A surface Ru atom (bonded to 9 Ru, and to 2 C and Co of the adsorbate; 1.0 Å below the adsorbate-free surface's top heavy atom) beside reacted dicobalt hexacarbonyl tert-butylacetylene (split into C12H9Co2O6 (on O and Ru) and H (on Ru)) on Ru(0001) with a quarter monolayer of atomic oxygen adsorbed at hcp hollows in a (2×2) arrangement (0.57 nm⁻² coverage) was studied in RPBE ΔSCF on r2SCAN+rVV10 geometries (remark: its lab check passed, but had no case like this; other products may be lower), where its core-level Ru 3d5/2 binding energy (from the Fermi level, calibrated to one measured line) equals 280.00 eV and its core-level Ru 3d5/2 binding-energy shift (relative to the substrate's own line) equals 0.00 eV.